Computed values

in-plane Ag diffusion at the Rh(111)/TiN(111) coincidence interface (Ti-terminated TiN), matched at 16:13 surface cells, rotated by 13.9°, TiN strained by -0.4% and -0.4% | r2SCAN (remark: this method missed its lab check; an idealized interface) | relative energy of substitutional Ag, referenced to the most stable Ag state there: 0.00 eV
Ag diffusion along the coincidence interface of Cu(111) with two sheets of graphene, matched at 12:13 surface cells, rotated by 16.1°, graphene strained by -1.5% and -1.5% | rev-vdW-DF2 (remark: the same calculation in r2SCAN missed its lab check; an idealized interface) | relative energy of substitutional Ag, referenced to the most stable Ag state there: 0.00 eV | relative energy of the substitutional Ag–vacancy pair on Cu sites, referenced to the most stable Ag state there: 0.71 eV | ΔE of the Ag interstitial or interstitialcy vs. the most stable Ag configuration there: 0.84 eV
Ag transport along the Σ11 (113)/[1-10] symmetric tilt grain boundary in face-centred cubic Rh | PBEsol (remark: the same calculation in r2SCAN missed its lab check) | relative energy of substitutional Ag, referenced to the most stable Ag state there: 0.00 eV | relative energy of the substitutional Ag–vacancy pair on Rh sites, referenced to the most stable Ag state there: 1.43 eV